First-principles data

r2SCAN run on AlAu₂Ga₂ [P6₃/mmc] finished: Im ε_inter at ħω = 3 eV = 17, Im ε_inter at ħω = 5 eV = 4.6
r2SCAN run on LaLiMg₁₁ [C2/m] finished: Im ε_inter at ħω = 3 eV = 7.8, Im ε_inter at ħω = 5 eV = 1.3
r2SCAN run on Cr₄PdRu [F4̄3m] finished: Im ε_inter at ħω = 0.5 eV = 119, Im ε_inter at ħω = 0.75 eV = 120, Im ε_inter at ħω = 1 eV = 78, Im ε_inter at ħω = 1.25 eV = 39, Im ε_inter at ħω = 1.5 eV = 44, Im ε_inter at ħω = 2 eV = 48
r2SCAN+rVV10 run on SbTe₂ [Cmce] finished: Im ε_inter at ħω = 0.5 eV = 36, Im ε_inter at ħω = 0.75 eV = 23, Im ε_inter at ħω = 1 eV = 18, Im ε_inter at ħω = 1.25 eV = 20, Im ε_inter at ħω = 1.5 eV = 28, Im ε_inter at ħω = 2 eV = 25
r2SCAN run on Bi₃GeIn₁₂ [P4/mmm] finished: Im ε_inter at ħω = 0.5 eV = 140, Im ε_inter at ħω = 0.75 eV = 84, Im ε_inter at ħω = 1 eV = 67, Im ε_inter at ħω = 1.25 eV = 48, Im ε_inter at ħω = 1.5 eV = 36, Im ε_inter at ħω = 2 eV = 22
r2SCAN run on MoNbTa₁₄ [Cmmm] finished: Im ε_inter at ħω = 0.5 eV = 89, Im ε_inter at ħω = 0.75 eV = 29, Im ε_inter at ħω = 1 eV = 14, Im ε_inter at ħω = 1.25 eV = 9.9, Im ε_inter at ħω = 1.5 eV = 8.6, Im ε_inter at ħω = 2 eV = 8.9
r2SCAN run on Al₃Ca₃PtSi₂ [P6̄2m] finished: Im ε_inter at ħω = 0.5 eV = 12, Im ε_inter at ħω = 0.75 eV = 6.7, Im ε_inter at ħω = 1 eV = 8.8, Im ε_inter at ħω = 1.25 eV = 17, Im ε_inter at ħω = 1.5 eV = 29, Im ε_inter at ħω = 2 eV = 22
r2SCAN run on La₂MgNi₄Sn₃ [P4̄m2] finished: Im ε_inter at ħω = 3 eV = 8.6, Im ε_inter at ħω = 5 eV = 7.7